Calculated properties

gaseous Y(OAc)3, name: tris(acetato)yttrium
functional: binary-encounter-Bethe (BEB) theory on Hartree-Fock orbitals with an ωB97M-V threshold
remark: not checked against measurements
total electron-impact ionization cross section at 100 eV: 23.7 Å²
total electron-impact ionization cross section at 200 eV: 20.1 Å²
total electron-impact ionization cross section at 500 eV: 12.5 Å²
total electron-impact ionization cross section at 1000 eV: 7.71 Å²

gaseous CH2ClI, name: chloroiodomethane
functional: binary-encounter-Bethe (BEB) theory on G0W0 levels//ωB97X-D3(BJ)
remark: not checked against measurements
total electron-impact ionization cross section at 100 eV: 10.8 Å²
total electron-impact ionization cross section at 200 eV: 8.11 Å²
total electron-impact ionization cross section at 500 eV: 4.55 Å²
total electron-impact ionization cross section at 1000 eV: 2.71 Å²

gaseous SiH2=NH, name: silanimine
functional: binary-encounter-Bethe (BEB) theory on G0W0 levels//ωB97X-D3(BJ)
remark: not checked against measurements
total electron-impact ionization cross section at 100 eV: 6.37 Å²
total electron-impact ionization cross section at 200 eV: 4.89 Å²
total electron-impact ionization cross section at 500 eV: 2.79 Å²
total electron-impact ionization cross section at 1000 eV: 1.67 Å²

gaseous SnCl3(OiPr), name: trichloro(isopropoxo)tin
functional: binary-encounter-Bethe (BEB) theory on G0W0 levels//ωB97X-D3(BJ)
remark: not checked against measurements
total electron-impact ionization cross section at 100 eV: 22.5 Å²
total electron-impact ionization cross section at 200 eV: 17.7 Å²
total electron-impact ionization cross section at 500 eV: 10.2 Å²
total electron-impact ionization cross section at 1000 eV: 6.16 Å²

gaseous W(CF3)Cl5, name: pentachloro(trifluoromethyl)tungsten
functional: binary-encounter-Bethe (BEB) theory on G0W0 levels//ωB97X-D3(BJ)
remark: not checked against measurements
total electron-impact ionization cross section at 100 eV: 25.4 Å²
total electron-impact ionization cross section at 200 eV: 20.7 Å²
total electron-impact ionization cross section at 500 eV: 12.4 Å²
total electron-impact ionization cross section at 1000 eV: 7.58 Å²

gaseous POI, name: iodooxophosphorus
functional: binary-encounter-Bethe (BEB) theory on G0W0 levels//ωB97X-D3(BJ)
remark: not checked against measurements
total electron-impact ionization cross section at 100 eV: 9.34 Å²
total electron-impact ionization cross section at 200 eV: 7.14 Å²
total electron-impact ionization cross section at 500 eV: 4.07 Å²
total electron-impact ionization cross section at 1000 eV: 2.44 Å²

gaseous 2-C4F8, name: (E)-octafluoro-2-butene
functional: binary-encounter-Bethe (BEB) theory on G0W0 levels//ωB97X-D3(BJ)
remark: not checked against measurements
total electron-impact ionization cross section at 100 eV: 14.8 Å²
total electron-impact ionization cross section at 200 eV: 13.8 Å²
total electron-impact ionization cross section at 500 eV: 9.22 Å²
total electron-impact ionization cross section at 1000 eV: 5.91 Å²